First-principles data

[r2SCAN+rVV10] SrSnAs2 (I4/mcm): modulus of elasticity in shear = 31 GPa, Young's modulus = 77 GPa
[r²SCAN] NiRh3O8 (#3), neutral V_{O} defect: M_tot(with vacancy) − M_tot(pristine) = -2.11 μ_B